{"formula": "amorphous In-Ga-Zn oxide (In:Ga:Zn = 1:4:1)", "case": "O atom (bonded to 3 Ga; 3.26 Å from the defect) at an O vacancy (charge 0; the missing O was bonded to 1 In, 1 Ga and 1 Zn; nearest metals Ga at 1.5 Å, In at 1.8 Å, Zn at 2.5 Å, Ga at 3.3 Å and Ga at 3.5 Å)", "xc": "r2SCAN meta-GGA", "remark": "such values missed their lab check; a learned potential made the glass", "¹⁷O quadrupole coupling constant (C_Q) [MHz]": 4.21, "electric field gradient asymmetry parameter": 0.27}
{"formula": "SnO2 glass", "case": "reaction Sn-O + HCl → Sn-Cl + H-O of one molecule with one Sn-O bond, representative scissile bond of 2.05 Å, attacked Sn center 6-fold coordinated by O, departing O 3-fold by Sn, angled 102° and 130° from that bond", "xc": "PBE0-D3(BJ) on r2SCAN+rVV10 geometries", "remark": "a learned potential made the glass; the molecule falls apart with no barrier", "theoretical Γ-point band gap of the product supercell [eV]": 2.96}
{"formula": "α-Al2O3(0001), initially bare, with O replaced by 2 F at 2.9 per nm²", "case": "recoil ejection of F from the surface, fluorine at a depth of 0.32 Å from the slab's highest atom, attached through 2 F–Al bonds, recoiling perpendicularly outward, 0 K, 1.37 nm² cell", "xc": "r2SCAN+rVV10 on r2SCAN geometries", "remark": "not checked against measurements", "neutral F removal energy at frozen geometry [eV]": 7.74}
{"formula": "Mo2C", "sg": "Pbcn", "case": "B migration by the interstitial mechanism, in the fastest direction, along [001], under 1 bar each of B2H6 and H2, as if the solution stayed dilute and no compound formed", "xc": "PBEsol + harmonic transition-state theory on rescaled r2SCAN geometries and vibrations", "remark": "not checked against measurements; one saddle of the network is mostly a move of host atoms, with an assumed prefactor; beyond the dilute limit, so only a formal value", "common logarithm of the permeability coefficient in atoms per metre per second at 400 °C": 6.7, "common logarithm of the permeability coefficient in atoms per metre per second at 800 °C": 14.6}
{"formula": "interstitial H near the interface of amorphous HfO2 on amorphous SiO2", "case": "4.0 Å into the amorphous HfO2 from interface 1, bonded to 1 O at charge +2, bonded to 3 Hf at charge -1", "xc": "HSE06 hybrid DFT", "remark": "one site in one model; the glass itself may hold the carrier; not converged with the cell's size; this method missed its lab check; includes rebonding", "Franck–Condon (vertical) transition level from charge +2 to +1, above E_v of a-HfO2 [eV]": 2.10, "structural relaxation energy after vertical charging, q = +2 to q = +1 [eV]": 2.01, "configuration-coordinate difference ΔQ between the +2 and +1 charge states [amu^½ Å]": 9.0}
{"formula": "AlN", "sg": "P63mc", "case": "ordered Bi-for-N substitution (1 per 8 N sites), WZ structure, P3m1 Al8N7Bi cell, charge state q = 0, tension ∥ [0001], other σ_ij = 0", "xc": "r2SCAN meta-GGA", "true stress σ at a tensile strain of 10% [GPa]": 20.8}
{"formula": "amorphous In-Zn-O with In:Zn = 2:1", "case": "In atom (neighbours O at 2.08, 2.12, 2.13, 2.19 and 2.28 Å; nearest metal In at 3.29 Å; 4.27 Å from the defect) at an O vacancy with one H 2.6 Å away (charge 0; as H on metal; the missing O was bonded to 3 In and 1 Zn; the metals nearest to the vacant site are In at 1.8 Å, Zn at 1.9 Å, In at 2.2 Å, In at 2.7 Å and In at 3.4 Å)", "xc": "LAK on r2SCAN geometries", "remark": "not checked against measurements; a learned potential made the glass; the structure isn't a minimum in HSE06; it may ionize in a larger cell; the isotropic part lacks core polarization; this form is never the stable one in HSE06", "isotropic hyperfine interaction with the indium-115 nucleus [MHz]": 85.0, "A_min(¹¹⁵In) (hyperfine principal value of smallest magnitude) [MHz]": 83.0, "principal value of A(¹¹⁵In) with the second-largest magnitude [MHz]": 84.0, "principal value of A(¹¹⁵In) with the largest magnitude [MHz]": 88.0}
{"formula": "freestanding (010)-oriented ZrO2 thin film 6 cation layers thick, cut from the ferroelectric orthorhombic Pca2_1 phase", "case": "c is the polar axis, 2×1 cell, bare, 1 Al substituting Zr plus 1 interstitial H atom(s) per 54 Å² cell, in the outermost cation layer", "xc": "LDA on r2SCAN+rVV10 geometries", "remark": "the same calculation in r2SCAN+rVV10 missed its lab check", "energy change on moving Al from the slab center to the given site (negative if downhill) [eV per Al]": -1.122}
{"formula": "the aqueous cleavage of the In-O bond of [In(OH)3-OSi(OH)3]⁻ (a cluster model of a silicate of In) by HF with H3O⁺", "case": "3 further explicit waters, etchant at 1 mol/L, its parts already together, a path on which the metal first binds the new group", "xc": "ωB97M-V/SMD//B3LYP-D4", "remark": "this method missed its lab check; includes the metal's uptake of water; the metal may hold too few waters; forms with a further bridge, which can be much lower, were left out", "ΔG of the reactant complex vs. separated reactants (25 °C) [kJ/mol]": -105.6, "Gibbs free energy change at 25 °C from the separated reactants to transition state 1 (In-F bond-forming step) [kJ/mol]": -80.2}
{"formula": "unmodified (001) face of monoclinic-phase WO3", "case": "etch step *OH + *OH → *O + H2O(g) (H2O forming from OH and a neighbouring OH; once the site has reacted with 2 HBr), cell area 1.08 nm²", "xc": "r2SCAN+rVV10", "remark": "not checked against measurements; the initial surface may have a lower form", "overall reaction energy to the desorbed products [eV]": 0.68, "E_rxn to the adsorbed product state [eV]": -0.17}
{"formula": "bare W(110) slab", "case": "surface W atom (bonded to 10 W, and to Sn of the adsorbate; level with the adsorbate-free surface's top heavy atom) beside intact adsorbed Sn(NMe2)4, coverage 0.88 × 10¹⁴ cm⁻²", "xc": "r2SCAN ΔSCF on r2SCAN+rVV10 geometries", "remark": "its lab check passed, but had no case like this; at best metastable, as a reacted form is lower", "W 4f7/2 core-level binding energy relative to E_F (calibrated against one experimental peak) [eV]": 31.11, "XPS chemical shift of W 4f7/2 from the substrate component [eV]": -0.28, "initial-state contribution to the W 4f7/2 core-level shift relative to the substrate peak [eV]": -0.11, "final-state term of ΔE_B(W 4f7/2) relative to the substrate peak [eV]": -0.17}
{"formula": "NiSi", "sg": "Pnma", "case": "As_Si–O_Ni pair with O off-center, MnP prototype, 96-site cell, pair distance d = 2.89 Å vs 2.39 Å between their ideal sites, no host neighbors in common, O 3-fold coordinated by Si", "xc": "r2SCAN meta-GGA", "remark": "not checked against measurements; may include binding to the vacancy beside O", "binding energy E_b (positive values indicate an attractive interaction) [eV]": 0.302}